Simulation summary

fluorinated monoclinic HfO2(-111), with 18.3 F per nm², reaction Hf(NH2)2* + 2 F* → Hf vacancy + HfF2(NH2)2(g) at a top Hf atom (originally bonded to already come out onto the surface, 6.3 Å from its site, and has 6 F), in a rebuilt form of the surface, 1.31 nm² cell by r2SCAN+rVV10 (remark: not checked against measurements; the surface has many rebuilt forms, and lower ones may exist; the surface is metastable, as it has a lower form) -> energy cost of releasing the etch product from the surface into the gas phase 3.63 eV
InGaZnO$_4$ in a low-density amorphous state at 4.75 g/cm³, In atom (neighbours O at 2.04, 2.13, 2.18, 2.29 and 2.34 Å; H at 1.97 Å; nearest metal Ga at 3.04 Å; 1.97 Å from the defect) at an O vacancy holding one H (charge 0; as H on metal; the missing O was bonded to 2 In and 1 Zn; nearest metals Zn at 1.7 Å, In at 2.3 Å, In at 2.4 Å, Ga at 3.2 Å and Ga at 3.7 Å) by LAK on r2SCAN geometries (remark: a learned potential made the glass; this form is never the stable one in HSE06) -> atomic s spin population ρ$_s$ in the PAW sphere 0.010 electrons, on-site p spin magnetisation within the PAW radius 0.012 electrons, on-site d spin population (PAW sphere) 0.005 electrons
α-cristobalite SiO$_2$(101) slab terminated by 4.9 single Si–OH groups per nm² of surface, etch step (*O)2SiF2 + H2O(g) + H2O(g) → (*O)SiF2(OH) + *OH + H2O(g) (H2O breaking the Si-O back bond, with a second H2O as the proton's relay; once the site has reacted with 1 HF), periodic slab with a lateral area of 1.63 nm² by r2SCAN+rVV10 -> E$_{HOMO}$ (slab, before reaction, vs. vacuum) -8.20 eV, E$_{LUMO}$ − E$_{vac}$ of the slab before reaction -1.59 eV, highest occupied energy level of the slab relative to vacuum after the reaction step and removal of any gaseous product -8.04 eV, lowest unoccupied energy level of the slab relative to vacuum after the reaction step and removal of any gaseous product -1.46 eV
borophosphosilicate glass with three B and two P to 14 Si (modelled as Si28B6P4O75), reaction B-O + H2O → B-OH + H-O of one molecule with one B-O bond, at one 1.38 Å bond picked as typical, with the attacked B bonded to 3 O, and the leaving O to 1 B and 1 P at an angle of 142° to the bond by PBE0-D3(BJ) on r2SCAN+rVV10 geometries (remark: the same calculation in r2SCAN+rVV10 missed its lab check on reaction energies; the glass is a bond-switching model) -> reaction energy relative to the gas-phase molecule and the pristine glass (negative = exothermic) -0.27 eV